Computed values

At the r2SCAN on HSE06 geometries level, Os on C's site in C in Fd-3m (charge -1, spin 1/2, about C3v symmetry, nucleus: C with 4 C at 1.52 to 1.55 Å, 4.03 Å from the atom with the most spin, mean of 3 alike) (remark: in a test radical the isotropic part was over 25% off the all-electron value) shows a ¹³C isotropic hyperfine parameter a<sub>iso</sub> of 23.5 MHz and a dipolar ¹³C hyperfine coupling constant T (A∥ = a<sub>iso</sub> + 2T) of 1.32 MHz.
According to hybrid DFT (HSE06), Ga on Si's site next to Ti on Si's site in 4H-SiC in P63mc (4H polytype, charge 0, spin 1/2, on the hexagonal site of Si and the quasi-cubic site of Si, about Cs symmetry, nucleus: C with 4 Si at 1.87 to 1.89 Å, 2.99 Å from the atom with the most spin, mean of 2 alike) (remark: probably depends on the cell's size) has a ¹³C isotropic hyperfine parameter a<sub>iso</sub> of 2.27 MHz, a dipolar ¹³C hyperfine coupling constant T (A∥ = a<sub>iso</sub> + 2T) of 3.02 MHz, a Voronoi spin population of the atom of 0.026 electrons, a s-projected spin magnetization within the atom's PAW sphere of 0.001 electrons and an atomic p spin population ρ<sub>p</sub> (PAW sphere) of 0.017 electrons.